Simulation summary

Compound & Symmetry & System & Method & Remark & top zone-centre optical mode [1/cm] \\
\hline
ScPt₅As & P4/mmm & - & HSE06 & without LO-TO splitting & 272 \\
BeFe2Si & P4/mmm & - & PBEsol & doubtful: differences from other cells or methods may come from unequal k-meshes, smearings or other settings; without LO-TO splitting & 519 \\
ScAsO3 & R3m & - & PBEsol0+SOC & without LO-TO splitting & 777 \\
Fe₃Co₄Pd₃ & P3m1 & - & MACE-MPA-0 (machine-learned potential) & without LO-TO splitting & 260 \\
C₆H₆N₂O₄Se & Cc & - & r2SCAN+D4 & without LO-TO splitting & 3391 \\
AgAlTe2 & Amm2 & - & PBEsol & without LO-TO splitting & 338 \\
chromium selenide bromide (CrSeBr) & C2/m & - & rVV10 & without LO-TO splitting & 277 \\
TiMoIrO₉ & P4mm & - & SevenNet-l3i5 (machine-learned potential) & without LO-TO splitting & 877 \\
SrZn2Au2Al2 & R-3m & - & PET-OMat-S (machine-learned potential) & without LO-TO splitting & 277 \\
Ta4ZrC4 & I4/m & - & PET-MAD-S 1.6 (machine-learned potential) & without LO-TO splitting & 632 \\
BaPtTeS₆ & P312 & - & PBEsol & without LO-TO splitting & 373 \\
Rb2TiClBr5 & I4mm & - & PBEsol & without LO-TO splitting & 320 \\
Cr₅Ir & P4/mmm & - & MACE-MPA-0 (machine-learned potential) & without LO-TO splitting & 292 \\
tetragonal CaTiO3 & I4/mcm & +0.75% uniaxial strain along [110] & MACE-MPA-0 (machine-learned potential) & without LO-TO splitting & 814 \\
TmCd3 & Pm-3m & - & PBEsol+U & without LO-TO splitting & 120 \\
Zr₈In₄GaSn₃ & I4/mmm & - & PET-OMat-S (machine-learned potential) & without LO-TO splitting & 208 \\
Sc₂CuGe₃ & P6̄m2 & - & HSE06 & without LO-TO splitting & 284 \\
Co₂AlIn & P3̄m1 & - & MACE-MPA-0 (machine-learned potential) & without LO-TO splitting & 331 \\
Ir₇Sn & Fm3̄m & - & GFN1-xTB (tight binding) & without LO-TO splitting & 191 \\
PtCu₃ & Pm3̄m & - & r²SCAN & without LO-TO splitting & 237 \\
Mg₂GeSiO₆ & Cc & - & PBEsol & without LO-TO splitting & 1007 \\
monoclinic tetrathiafulvalene (C₆H₄S₄) & - & at 6 GPa & r2SCAN+D3(BJ) & without LO-TO splitting & 3267 \\
VRuFe₂ & P4/mmm & - & PET-OMat-S (machine-learned potential) & without LO-TO splitting & 280 \\
silver tetrachloroaurate (AgAuCl₄) & C2/m & - & rev-vdW-DF2 & without LO-TO splitting & 326 \\
PbCd2Te3 & C2/c & - & PET-OMAD-S (machine-learned potential) & without LO-TO splitting & 120 \\
WRu2Pt & Amm2 & - & PET-MAD-S 1.6 (machine-learned potential) & without LO-TO splitting & 206 \\
V₃Cu & Pm3̄m & - & PET-OMAD-S (machine-learned potential) & without LO-TO splitting & 298 \\
Li₂CaGeSe₄ & I4̄2m & - & PET-OMat-S (machine-learned potential) & without LO-TO splitting & 347 \\
Lu₂CuO₄ & I4/mmm & - & MACE-MPA-0 (machine-learned potential) & without LO-TO splitting & 631 \\
Sr2MgIn3 & Cm & - & MACE-MPA-0 (machine-learned potential) & without LO-TO splitting & 204 \\
Ba₂Pb₂Sb₂O & I4/mmm & - & SevenNet-l3i5 (machine-learned potential) & without LO-TO splitting & 159 \\
CaLiAs & P-6m2 & - & PBEsol & without LO-TO splitting & 454 \\